First-principles data

formula & symmetry & case & theory & remark & result \\
\hline
InGa3NAs3 & Pm & - & DFT-HSE06 & - & electronic DOS in a window of about ±0.2 eV centered on the Fermi energy 0.015 states/eV per atom \\
MnNiIrPt & Pmmm, no. 47 & fixed VNiIrPt cell & DFT-r2SCAN & - & electronic DOS in a window of about ±0.2 eV centered on the Fermi energy 0.890 states/eV per atom; average Fermi velocity 3.376 10⁵ m/s; spin polarization near the Fermi level 34.59 %; largest local spin magnetic moment μ$_{spin}$ 3.593 μ_B \\
PdTe & R3m, no. 160 & - & optB88-vdW & - & electronic DOS in a window of about ±0.2 eV centered on the Fermi energy 0.464 states/eV per atom \\
V3Cu & Cmmm & - & MS2 & - & electronic DOS in a window of about ±0.2 eV centered on the Fermi energy 0.911 states/eV per atom; average Fermi velocity 3.329 10⁵ m/s \\
YPt$_{2}$Cu & P4/mmm, no. 123 & - & HISS & - & electronic DOS in a window of about ±0.2 eV centered on the Fermi energy 0.130 states/eV per atom \\
TiIrAuCu & Pmmm & - & DFT-PBEsol & - & electronic DOS in a window of about ±0.2 eV centered on the Fermi energy 0.932 states/eV per atom; average Fermi velocity 2.521 10⁵ m/s; arithmetic mean of the Voigt and Reuss shear moduli 66.85 GPa; Hill-averaged Young's modulus 181.8 GPa; unscreened plasma energy averaged over polarisation directions 3.873 eV; (ρλ)_avg over directions 10.65 10⁻¹⁶ Ω m² \\
NiLi$_{7}$ & Fm-3m, no. 225 & - & DFT-r2SCAN & - & electronic DOS in a window of about ±0.2 eV centered on the Fermi energy 0.404 states/eV per atom \\
CuZn$_{2}$Al & I-4m2, no. 119 & - & r²SCAN+SOC & - & electronic DOS in a window of about ±0.2 eV centered on the Fermi energy 0.302 states/eV per atom; average Fermi velocity 11.19 10⁵ m/s \\
ScReNi$_{4}$ & F-43m, no. 216 & - & WC & - & electronic DOS in a window of about ±0.2 eV centered on the Fermi energy 1.394 states/eV per atom; spin polarization near the Fermi level 4.36 %; largest local spin magnetic moment μ$_{spin}$ 0.928 μ_B \\
V$_{2}$Pd & P4/nmm, no. 129 & under an applied pressure of 2 GPa & vdW-DF-cx & - & electronic DOS in a window of about ±0.2 eV centered on the Fermi energy 0.915 states/eV per atom \\
cubic perovskite CaNbO3 & Pm-3m & - & DFT-PBEsol & - & electronic DOS in a window of about ±0.2 eV centered on the Fermi energy 0.235 states/eV per atom; arithmetic mean of the Voigt and Reuss shear moduli 65.78 GPa; Hill-averaged Young's modulus 177.2 GPa; c$_{11}$ 391.2 GPa; c$_{12}$ 93.11 GPa; c$_{44}$ 35.27 GPa \\
RuNbCN & Amm2, no. 38 & fixed RuMoCN cell & BEEF-vdW & doubtful: the average over energy may be far from the value at the Fermi level itself, and can even change the other way & electronic DOS in a window of about ±0.2 eV centered on the Fermi energy 0.489 states/eV per atom \\